First-principles data

Formula & Space group & Theory & Remark & Result \\
\hline
rhombohedral AsBi2In5P2 & R3m, #160 & MACE-MPA-0 (machine-learned potential) & without LO-TO splitting & top optical phonon 304 cm⁻¹ \\
InGa3BP5 & R3m & r²SCAN & - & volume 20 Å³ per atom \\